DFT results

| Compound | Space group | Case | Functional | Result |
|---|---|---|---|---|
| Ti2MoPd(1 1 0) | Fm-3m | 4.4 Å film | r2SCAN | electron work function 4.28 eV |
| CaSeO4 | Cmce | S substituting for O (site 1 of 3), 1 in 16 | r2SCAN | substitution energy E_sub 2.76 eV |
| ordered In0.75Al0.25N | Amm2 | neutral point defect Vac_In (site 2 of 2), 32-atom cell | PBEsol+SOC | net spin magnetisation per cell 2.999 μB; maximum local spin moment 0.478 μB; max. abs. orbital moment on a single atom 0.002 μB |
| BaInTaO5 | - | (110) slab, about 11 Å thick (on the ordered crystal's own axes) | WC | E_vac − E_CBM 2.60 eV |
| MnFe5Ni4 | P4mm | (110) surface, 6.9 Å film | HSE06 | electron work function 4.27 eV |
| V5Sb4(1 1 0) | I4/m | 13.8 Å film | PBEsol | density of states N(E) averaged over approximately E_F ± 0.2 eV 0.740 states/eV per atom |
| HfAg(0 0 1) | P4/nmm | 19.6 Å film | LDA | density of states N(E) averaged over approximately E_F ± 0.2 eV 0.824 states/eV per atom |
| ordered Mg0.5Cd0.25Zn0.25O(1 0 0) | I-42m | 4.7 Å film | PBEsol | theoretical electronic band gap 0.19 eV |